Computed values

Calculations on a Zr substitutional on Ti in TiPd2Zn (space group I4/mmm, No. 139) (1 in 8) with optPBE-vdW (remark: doubtful: it includes the strain energy of another functional's geometry) yield a substitution energy of -0.18 eV.
With LDA, we obtain for a (100) film of Ir3Ni (about 8 Å thick) a density of states N(E) averaged over approximately EF ± 0.2 eV of 1.587 states/eV per atom.
With DD-RSH-CAM, we obtain for TiSnS4 (space group P2221, No. 17) a computed largest gap near EF of 3.039 eV and a computed E_LUMO − E_HOMO of 3.039 eV.
With HSE06, we obtain for the (001) surface of EuGa (space group C2/m) (10.5 Å film) a computed E_gap of 0.00 eV.
With r2SCAN, we obtain for a neutral vacant As site (next to 4 Ga) in InGa3N2As2 (space group Pm, No. 6) (32-atom cell) a mean outward relaxation of the nearest neighbours around the defect of -0.139 Å and a maximum host-atom displacement of 0.483 Å.
Calculations on Sr2Ir3CuGa4 (space group P-4m2, No. 115) with HSE06 yield a density of states N(E) averaged over approximately EF ± 0.4 eV of 0.360 states/eV per atom.
Calculations on Ba2Au (space group Fd-3m) with r2SCAN yield a ΔEf of -0.56 eV per atom.
With TPSS, we obtain for a neutral Ti antisite on the Pt site in TiPt2S2Se4 (space group P-3m1, No. 164) (36-atom cell, from the pure elements) (remark: doubtful: it includes the strain energy of another functional's geometry) a defect formation energy of -1.93 eV.